DFT results

crystal & space group & case & theory & wire-grid ER (193 nm) [dB] & transmittance of the wire-grid polarizer at 193 nm [%] \\
\hline
MoO6Pb3 & Pnma & - & Meep, on r2SCAN with the gap of HSE06 & 42.1 & 27 \\
Pd6Ga2O9 & F222 & gap: own, wavelength: 193, period: 100, width: 30, height: 150 & Meep, on r2SCAN with the gap of VASP's r2SCAN & 21.6 & 27 \\
wurtzite GaN & P63mc & - & Meep, on r2SCAN with the gap of HSE06 & 12.2 & 28 \\
Ga2N2Sr & R-3m & - & Meep, on r2SCAN with the gap of HSE06 & 30.8 & 26 \\
GaMnN2 & Pna21 & - & Meep, on r2SCAN with the gap of HSE06 & 37.4 & 26 \\
Cl2Hg2In4O2S4Se & Pm & - & Meep, on r2SCAN+rVV10 with the gap of HSE06 & 47.4 & 27 \\
Mn3ScO6 & P-1 & - & Meep, on r2SCAN with the gap of HSE06 & 40.0 & 26 \\
O6Sn3W & P21/m & gap: HSE06, wavelength: 193, period: 100, width: 30, height: 150 & Meep, on r2SCAN with the gap of HSE06 & 41.0 & 26 \\
NO6Ta3 & Cm & - & Meep, on r2SCAN with the gap of HSE06 & 34.7 & 25 \\
Ni4TaNb3Sb4O24 & P2 & gap: HSE06, wavelength: 193, period: 100, width: 30, height: 150 & Meep, on r2SCAN+U with the gap of HSE06 & 53.5 & 28 \\
C6N6NiPt & Fm-3m & - & Meep, on r2SCAN with the gap of HSE06 & 1.5 & 87 \\
Nb4Ni4O24Sb3Ta & P-1 & - & Meep, on r2SCAN+U with the gap of HSE06 & 45.6 & 27 \\